DFT results

Ag2 Ba1 Se4 Si1 (space group Ama2) / r2SCAN+rVV10 / bulk modulus K 44 GPa
N4 Sc1 Ti4 (space group P2/c) / r2SCAN / magnetic moment 0.00 μ_B/atom
Na3Ge3SbSi2O14 (space group P321) / r2SCAN / shear elastic modulus 43 GPa / elastic modulus 109 GPa
LaHf2N4 (space group Pnma) / r2SCAN (remark: the magnetic order is undecided) / magnetic moment 0.08 μ_B/atom
Ag2 Co2 Se1 Te5 (space group Pmmn), (101) face / r2SCAN / work function 4.84 eV
Ga1 Ni1 Pr1 (space group Pnma), (101) face, ISPIN = 1 / r2SCAN / work function 2.57 eV
ScAg3In2 (space group P-62m) / r2SCAN / magnetic moment 0.00 μ_B/atom
Mo3 W1 (space group Fm-3m) / r2SCAN / V/N 15.7 Å3/atom
Ca1 O6 V2 (space group C2/m) / r2SCAN / magnetic moment 0.00 μ_B/atom
Ru2 Si1 Zn1 (space group Fm-3m) / r2SCAN / calculated band gap 0.00 eV
Cd1 Hg2 Se4 Zn1 (space group I-4), Br at the Se position / the study of a defect (r2SCAN+rVV10, against HSE06's band edges) / defect formation enthalpy at mid-gap E_F under the growth conditions most favourable to the defect -0.06 eV
N4 Ta1 Zr3 (space group Pm-3m) / r2SCAN / bulk modulus K 284 GPa